{"compound": "amorphous InGaZnO4 of low density (4.75 g/cm³)", "system": "Zn atom (neighbours O at 1.89, 1.93 and 2.01 Å; H at 1.72 Å; nearest metal Ga at 2.90 Å; 1.72 Å from the defect) at interstitial H (charge -1; as H on metal; nearest metals Zn at 1.7 Å, In at 2.2 Å, In at 2.2 Å, Ga at 2.9 Å and In at 3.3 Å)", "method": "HSE06 on r2SCAN geometries", "remark": "such values missed their lab check; a learned potential made the glass; usually not the lowest form at this charge; includes a lasting rearrangement of the glass", "quadrupole coupling C_Q of ⁶⁷Zn [MHz]": -18.9, "field-gradient asymmetry η": 0.46}
{"compound": "non-crystalline In–Ga–Zn oxide with [In]:[Ga]:[Zn] = 1:3:2", "system": "Zn atom (bonded to 5 O; 3.44 Å from the defect) at an O vacancy holding one H (charge -1; as H on metal; the missing O was bonded to 3 Ga; nearest metals Ga at 1.6 Å, Ga at 1.8 Å, Ga at 2.1 Å, Ga at 3.4 Å and Ga at 3.6 Å)", "method": "HSE06 on r2SCAN geometries", "remark": "such values missed their lab check; a learned potential made the glass; metals trap two of the electrons, and in HSE06 such forms are almost never as stable as charge +1", "quadrupole coupling C_Q of ⁶⁷Zn [MHz]": -19.3}
{"compound": "amorphous In-Ga-Zn oxide (In:Ga:Zn = 2:1:2)", "system": "Zn atom (bonded to 4 O at 1.95 to 2.02 Å), defect-free, quenched sample 3", "method": "HSE06 on r2SCAN geometries", "remark": "such values missed their lab check; a learned potential made the glass; the sign means little, as η is near 1", "quadrupole coupling C_Q of ⁶⁷Zn [MHz]": -14.6}
{"compound": "non-crystalline In–Ga–Zn oxide with [In]:[Ga]:[Zn] = 5:1:6", "system": "Zn atom (bonded to 4 O; 3.86 Å from the defect) at interstitial H (charge -1; as H on metal; nearest metals Zn at 1.7 Å, Zn at 1.7 Å, Zn at 1.8 Å, In at 2.9 Å and Zn at 3.3 Å)", "method": "HSE06 on r2SCAN geometries", "remark": "such values missed their lab check; a learned potential made the glass; usually not the lowest form at this charge; includes a lasting rearrangement of the glass", "quadrupole coupling C_Q of ⁶⁷Zn [MHz]": 28.4}
{"compound": "amorphous In-Zn mixed oxide with a molar In-to-Zn ratio of 1:3", "system": "Zn atom (bonded to 3 O; to 4 O without the defect; 1.88 Å from the defect) at an O vacancy (charge 0; the missing O was bonded to 1 In and 3 Zn; nearest metals Zn at 1.7 Å, Zn at 1.9 Å, In at 2.2 Å, Zn at 2.4 Å and Zn at 3.1 Å)", "method": "HSE06 on r2SCAN geometries", "remark": "such values missed their lab check; a learned potential made the glass; it may ionize in a larger cell", "quadrupole coupling C_Q of ⁶⁷Zn [MHz]": 13.1}
{"compound": "amorphous In-Ga-Zn oxide (In:Ga:Zn = 1:1:4)", "system": "Zn atom (bonded to 5 O at 1.95 to 2.22 Å), defect-free, quenched sample 2", "method": "LAK on r2SCAN geometries", "remark": "such values missed their lab check; a learned potential made the glass", "quadrupole coupling C_Q of ⁶⁷Zn [MHz]": -11.6}
{"compound": "amorphous In-Zn oxide (In:Zn = 1:1)", "system": "Zn atom (bonded to 4 O; 3.00 Å from the defect) at an O vacancy holding two H (charge +2; as one H on metal and a hydroxyl; the missing O was bonded to 4 In; nearest metals In at 1.9 Å, In at 2.2 Å, In at 2.3 Å, In at 2.3 Å and Zn at 3.5 Å)", "method": "LAK on r2SCAN geometries", "remark": "such values missed their lab check; a learned potential made the glass", "quadrupole coupling C_Q of ⁶⁷Zn [MHz]": 34.3}
{"compound": "amorphous In-Zn mixed oxide with a molar In-to-Zn ratio of 1:5", "system": "Zn atom (bonded to 4 O; 2.61 Å from the defect) at interstitial H (charge -1; as H on metal; nearest metals Zn at 1.7 Å, Zn at 1.9 Å, Zn at 2.3 Å, Zn at 2.6 Å and Zn at 3.1 Å)", "method": "LAK on r2SCAN geometries", "remark": "such values missed their lab check; a learned potential made the glass; usually not the lowest form at this charge", "quadrupole coupling C_Q of ⁶⁷Zn [MHz]": -25.5}
{"compound": "amorphous In-Ga-Zn oxide (In:Ga:Zn = 1:1:2)", "system": "Zn atom (bonded to 4 O; 3.49 Å from the defect) at an O vacancy holding two H (charge +2; as one H on metal and a hydroxyl; the missing O was bonded to 2 In and 2 Zn; nearest metals In at 2.0 Å, Zn at 2.5 Å, In at 2.8 Å, Zn at 3.1 Å and Zn at 3.5 Å)", "method": "LAK on r2SCAN geometries", "remark": "such values missed their lab check; a learned potential made the glass", "quadrupole coupling C_Q of ⁶⁷Zn [MHz]": 30.4}
{"compound": "non-crystalline In–Ga–Zn oxide with [In]:[Ga]:[Zn] = 3:1:2", "system": "Zn atom (neighbours O at 1.91, 2.01 and 2.05 Å; H at 1.67 Å; nearest metal Zn at 2.66 Å; 1.67 Å from the defect) at an O vacancy holding one H (charge -1; as H on metal; the missing O was bonded to 2 In and 2 Zn; nearest metals In at 1.3 Å, In at 1.7 Å, In at 2.8 Å, Zn at 3.8 Å and Ga at 3.8 Å)", "method": "LAK on r2SCAN geometries", "remark": "such values missed their lab check; a learned potential made the glass; metals trap two of the electrons, and in HSE06 such forms are almost never as stable as charge +1; the sign means little, as η is near 1", "quadrupole coupling C_Q of ⁶⁷Zn [MHz]": -21.8, "field-gradient asymmetry η": 0.99}
{"compound": "amorphous In-Ga-Zn oxide (In:Ga:Zn = 4:2:3)", "system": "Zn atom (bonded to 4 O; 3.08 Å from the defect) at an O vacancy holding two H (charge 0; as two H on metals; the missing O was bonded to 3 In; nearest metals In at 2.0 Å, In at 2.2 Å, In at 2.3 Å, Ga at 3.0 Å and Zn at 3.1 Å)", "method": "HSE06 on r2SCAN geometries", "remark": "such values missed their lab check; a learned potential made the glass", "quadrupole coupling C_Q of ⁶⁷Zn [MHz]": 24.8}
{"compound": "non-crystalline In–Ga–Zn oxide with [In]:[Ga]:[Zn] = 2:1:1", "system": "Zn atom (neighbours O at 1.92, 1.94 and 2.22 Å; H at 1.62 Å; nearest metal Ga at 3.29 Å; 1.62 Å from the defect) at interstitial H (charge -1; as H on metal; nearest metals Zn at 1.6 Å, Ga at 1.8 Å, In at 3.0 Å, In at 3.2 Å and Zn at 3.3 Å)", "method": "LAK on r2SCAN geometries", "remark": "such values missed their lab check; a learned potential made the glass; usually not the lowest form at this charge", "quadrupole coupling C_Q of ⁶⁷Zn [MHz]": 31.4, "field-gradient asymmetry η": 0.49}